Computed values

PBEsol gives Sr3ZrRuO7 (space group #107) (at 4 GPa) (remark: doubtful: a missing or small moment may come from starting with too little spin, or none) a volume per atom of 13.4 A^3/atom. PBE+D3(BJ) gives B4N3Sb (space group Imm2) a computed energy gap of 0.00 eV. r²SCAN predicts that ScBi2RuO6 (space group #146) has a net magnetization of 0.10 μB per atom. PBE gives alpha-dititanium trioxide (+1% uniaxial strain along [11-20], other dimensions held) a mean distance to the closest neighbouring atom of 2.029 angstrom, a minimum first-shell coordination distance d_min of O of 2.028 angstrom and a distance from O to its farthest first-shell neighbor of 2.086 angstrom.